First-principles data

Crystal & Symmetry & System & Functional & Remark & Volume [Å³/atom] \\
\hline
Cu2HgSiS4 & Pc & - & HSE12s & - & 20 \\
RuRh5 & Cmmm & - & DFT (r2SCAN) & - & 14 \\
ordered NiSn1.25Ge0.75 & P-43m & - & PET-OMat-S (machine-learned potential) & - & 19 \\
BaNb2F6 & P-31m & - & optPBE-vdW & - & 16 \\
NbB4 & C2/m & - & hybrid DFT (HSE06) & - & 9 \\
Ti2Au4Ni2B & I4/mmm & - & DFT (r2SCAN) & - & 15 \\
Rb2NaInF6 & I4/m & - & BLYP+D3(BJ) & doubtful & 17 \\
Cu8SF6 & R-3 & - & B3LYP+SOC & doubtful: it relaxed to a cell whose proportions differ from the given one's by over 8% & 14 \\
CaIn2O4 & Cmcm & (100) biaxial strain, ε = +1.5% & r2SCAN+D4 & - & 13 \\
CaAuAs & P-6m2 & uniaxially strained by +4.5% along [1-100] & optPBE-vdW & - & 24 \\
WNb3C4 & P-6m2 & - & PET-OMAD-S (machine-learned potential) & - & 11 \\
MgCd3S3Se & P3m1 & (0001) biaxial strain, ε = -1.2% & DFT (r2SCAN) & - & 25 \\